bare Co(0001), surface Co atom (bonded to H and 9 Co; level with the adsorbate-free surface's top heavy atom; one of 3 alike) beside reacted EtSH (split into C2H5S (on Co) and H (on Co)), coverage 1.19 per nm² / r²SCAN on r²SCAN+rVV10 geometries (remark: other products may be lower) / ground-state partial charge on Co from Bader analysis: 0.11 e / net Bader charge of the core-ionized cobalt atom, core-hole charge included: -0.02 e / ground-state spin moment on the cobalt atom: 1.82 μB / μ_spin(Co) with the core hole: 0.48 μB